Computed values

According to r²SCAN+rVV10, Mn3Si2Te6 (P-31c) has an energy above the hull (EAH) of 3 meV atom⁻¹, a cohesive energy of the solid of 3.54 eV per atom, a calculated density of 5.44 g cm⁻³ and a SOC-corrected formation energy of -0.343 eV per atom.

According to r²SCAN, ScWN3 (#11) has an energy above the hull (EAH) of 4 meV atom⁻¹, a cohesive energy of the solid of 6.42 eV per atom, a calculated density of 6.48 g cm⁻³ and a SOC-corrected formation energy of -1.138 eV per atom.